Computed values

We ran rVV10 on CBrN (space group No. 44) and found that its CBM effective mass is 0.69 m_e.